When monoclinic Fe4Al13 is calculated with rev-vdW-DF2, the sound velocity, longitudinal is 7.56 km s⁻¹, the transverse sound speed c_T is 4.41 km s⁻¹ and the Debye characteristic temperature is 599 K.

When Au2HfAl (Fm-3m) is calculated with BLYP, the lattice parameter a is 6.729 Å. Experimentally, it has a = 6.55 Å (Cu2AlMn type, from two-phase alloy of this nominal composition, X-ray powder diffraction).

When MnGa4 (Im-3m) is calculated with rev-vdW-DF2, the formation enthalpy is -0.18 eV per atom.

We ran r²SCAN on SnF4 (I4/mmm) and found that its atomization energy per atom is 3.94 eV per atom. In experiments on SnF4 (I4/mmm), the cohesive energy is 3.69 eV per atom (heats of formation).